Ga on Si's site near the interface of Si3N4 on the polar faces of GaN, 0.8 Å into the amorphous Si3N4 from interface 2, the N face, (000-1), of GaN against Si3N4, at a site bonded to 4 N by TASK (remark: one site in one model; one charge is only metastable; the glass itself may hold the carrier; the same calculation in HSE06 missed its lab check) → transition level above valence band of GaN (0/-1) 0.35 eV